Simulation summary

Crystal; Symmetry; Case; Theory; Remark; Result; expt.
Ti2TaNbO8; Pnc2, #30; at a pressure of 12 GPa; MACE-MPA-0 (machine-learned potential); -; volume 10.8 Å³ per atom; -
LaZrO2; R-3m; -; SevenNet-l3i5 (machine-learned potential); -; lowest optical-branch frequency at the BZ center (negative for an imaginary mode) 72.84 cm-1; -
BaNiGa2; Cmcm, #63; applied [001]–[010] shear of +3.38%; PET-OMat-S (machine-learned potential); -; "E_strained − E_unstrained 1.120 meV/atom; shear stress 0.541 GPa"; -
Mg3Cd2ZnSe6; P3m1, #156; -; PET-OMat-S (machine-learned potential); without LO-TO splitting; maximum zone-center phonon frequency (no LO-TO splitting) 303 cm-1; -
Cd2OSe; P4/nmm, #129; -; HSEsol; -; calculated band-gap energy 0.37 eV; -
RuAl2; Cmcm, #63; -; DFT (PBEsol); -; "electronic DOS in a window of about ±0.2 eV centered on the Fermi energy 0.370 states/eV per atom; Hill-averaged shear modulus GH 95.80 GPa; polycrystalline Young's modulus (Hill) 243.1 GPa; ΔE (vs. Fddd phase) 87.02 meV/atom; Poisson's ratio νH in the Hill approximation 0.269; vL (polycrystal) 6.959 km/s"; -
C7H10NO5P; P-1, #2; at a pressure of 2 GPa; HSE06+D3(BJ); -; "calculated smallest direct gap 4.537 eV; hole effective mass (harmonic mean over directions) 1.905 m₀"; -
Ba3Zn2Pb2Si2; Cm, #8; -; HSE06 hybrid DFT; -; volume 30.6 Å³ per atom; -
Pb3SnNb2O9; P4/mmm, #123; at a pressure of 1.5 GPa; r2SCAN meta-GGA; -; volume 13.4 Å³ per atom; -
CrAu2; I4/mmm; -1.2% uniaxial strain along [001]; MACE-MPA-0 (machine-learned potential); -; volume 17.3 Å³ per atom; -
Ba2Ga7Sn; P-4m2, #115; -; PET-OMat-S (machine-learned potential); -; volume 24.5 Å³ per atom; -
Rb8SeSTe2; P2/m, #10; -; r2SCAN meta-GGA; doubtful; hole effective mass (harmonic mean over directions) 2.756 m₀; -
Ba2SrLu4O9; R32; at 5 GPa; r2SCAN meta-GGA; -; volume 15.4 Å³ per atom; -
Na4TeO5; I4, #79; +0.5% biaxial strain parallel to (110); HSE06 hybrid DFT; -; "calculated smallest direct gap 3.791 eV; E_strained − E_unstrained 0.196 meV/atom; average in-plane stress (tensile positive) 0.476 GPa"; -
Ni2AuCuIn2; P-6m2, #187; -; HSE06 hybrid DFT; -; formation energy from the elements 0.02 eV per atom; -
AgIn5; Cmmm, #65; -0.8% biaxial strain parallel to (100); r2SCAN meta-GGA; -; "cell length a 4.593 Å; b 13.95 Å; length of lattice vector c 4.525 Å; density 7.812 g/cm³; average distance from each atom to its closest neighbor 3.179 Å; distance from silver to the closest atom in its first coordination shell 3.179 Å"; -
Cu2ZnGeS4; Ama2; +0.75% biaxial strain in the (100) plane; r2SCAN meta-GGA; -; "cell length a 7.655 Å; b 7.532 Å; length of lattice vector c 10.54 Å; density 4.298 g/cm³; average distance from each atom to its closest neighbor 2.261 Å; distance from sulfur to the closest atom in its first coordination shell 2.221 Å"; unstrained Cu2ZnGeS4 (tetragonal): density 4.3561 g/cm³ (from lattice parameters, X-ray)
CoCu6; R-3, #148; -; r2SCAN meta-GGA; -; "electronic DOS in a window of about ±0.2 eV centered on the Fermi energy 0.394 states/eV per atom; spin polarization near EF -23.15 %; Hill-averaged shear modulus GH 61.29 GPa; polycrystalline Young's modulus (Hill) 162.9 GPa; C11 260.7 GPa; C12 113.2 GPa"; -
CmO2; Fm-3m, #225; -; PBEsol+SOC; doubtful; electronic DOS in a window of about ±0.2 eV centered on the Fermi energy 0.605 states/eV per atom; -
VNi8; I4/mmm, #139; -; DFT-LDA; -; "electronic DOS in a window of about ±0.2 eV centered on the Fermi energy 1.332 states/eV per atom; spin polarization near EF -20.74 %; maximum spin magnetic moment on a single atom 0.161 Bohr magnetons"; -
Sc2In2P3F3; C2, #5; uniaxially strained by -3% along [010]; r2SCAN meta-GGA; -; "hole effective mass (harmonic mean over directions) 1.493 m₀; E_strained − E_unstrained 2.290 meV/atom; uniaxial stress σ (positive in tension) -1.102 GPa"; -
Ru2Al3; I4/mmm; +1.5% uniaxial strain along [100]; HSE06 hybrid DFT; -; electronic DOS in a window of about ±0.2 eV centered on the Fermi energy 0.186 states/eV per atom; -
CsSrBi; P4/nmm, #129; at a pressure of 1 GPa; HLE16; -; me* 0.26 m₀; -
Fe6IrAl; R-3m, #166; -; r2SCAN meta-GGA; -; "spin polarization near EF -32.45 %; Hill-averaged shear modulus GH 73.95 GPa; polycrystalline Young's modulus (Hill) 194.6 GPa; C11 322.2 GPa; C12 130.8 GPa; C13 85.30 GPa"; -
Ge6Se5Te; C2/m, #12; at a pressure of 2 GPa; BLYP; -; volume 25.7 Å³ per atom; -
Ba2SrFeO6; Fm-3m, #225; -; DFT (PBEsol); -; "C44 21.43 GPa; maximum spin magnetic moment on a single atom 2.278 Bohr magnetons; Poisson's ratio νH in the Hill approximation 0.344; vL (polycrystal) 5.320 km/s; polycrystalline transverse sound velocity 2.594 km/s; ΘD (elastic) 354.8 K"; -
MnIr3Ga4; Im-3m, #229; -; PET-OMat-S (machine-learned potential); not the ground state; K0 166 GPa; -
hafnium diselenide; P6_3/mmc, #194; -; WC; doubtful: it includes the strain energy of another functional's geometry; ΔE (vs. Pnma phase) -6.35 meV/atom; -
Hf6Zn4InPb; I4/mmm, #139; +2% biaxial strain parallel to (001); r2SCAN meta-GGA; -; calculated band-gap energy 0.00 eV; -
HfOI2; R3m, #160; at a pressure of 1 GPa; HSE06+D3; -; "calculated smallest direct gap 1.874 eV; median photon energy hν for optical transitions 6.384 eV"; -
sodium hexafluoroiridate(IV); P-31m, #162; -; SOGGA; -; "electronic DOS in a window of about ±0.2 eV centered on the Fermi energy 0.832 states/eV per atom; spin polarization near EF -97.93 %; maximum spin magnetic moment on a single atom 0.694 Bohr magnetons"; -
Hg3Zn2CdSe3Te3; Cm, #8; -; r2SCAN meta-GGA; -; average Hg-site bond length (4 nearest neighbors) 2.734 Å; -